| formula | symmetry | case | theory | remark | result |
|---|---|---|---|---|---|
| amorphous In-Ga-Zn oxide (In:Ga:Zn = 1:3:6) | - | O atom (bonded to 1 In and 3 Zn; to 1 In, 1 Ga and 2 Zn without the defect; 3.60 Å from the defect) at an O vacancy (charge 0; the missing O was bonded to 2 Ga and 1 Zn; nearest metals Ga at 1.0 Å, Ga at 2.0 Å, Zn at 2.4 Å, Zn at 3.1 Å and Zn at 3.6 Å) | r2SCAN | not checked against measurements; a learned potential made the glass; with the core hole its sign may differ | initial-state O 1s binding-energy shift (relative to its element's mean in the defect-free film) -0.09 eV; initial-state O 1s binding-energy shift (relative to the same atom without the defect) -0.51 eV |
| CuAl₂ | I4/mcm | isolated 4.8 nm thick (110) slab, 45 atomic layers, both faces Al-terminated and cut 1.35 Å above the next Al layer, 300 K, current along [1-1-1] | r2SCAN | not checked against measurements | ballistic conductance per width 46.6 G₀/nm; ballistic conductance per cross-sectional area 0.751 ×10¹⁵ S/m²; ratio to the bulk's ballistic conductance per area 0.786; ratio to the bulk's conductivity (at the same constant relaxation time) 0.627 |
| Sn_Mo–H_ad complex in free-standing monolayer 2H-MoS₂ | - | - | HSE06 | such sites, shapes and spins missed their lab check | distance from the Sn atom to its nearest neighbour, S (charge 0) 2.42 Å; Bader charge of the Sn atom (charge 0) 1.55 e; distance from the H atom to its nearest neighbour, S (charge 0) 1.35 Å; height of the H atom above the sheet's outer atomic plane (charge 0) 1.15 Å; Bader charge of the H atom (charge 0) 0.03 e; net spin moment (charge -1) 0.0 μB |
| pristine Ag(111) | - | C atom (in CH3; bonded to 3 H, and to Ag of the surface) of the adsorbed product of the step AlMe3 → AlMe2* + Me*, coverage 0.87 per nm² | PBEsol ΔSCF on r2SCAN+rVV10 geometries | not checked against measurements; the product may have lower forms | core-level C 1s binding-energy shift (relative to C bonded to 3 H and Al in gaseous AlMe3, after adding the adsorbate-free surface's work function) -2.25 eV |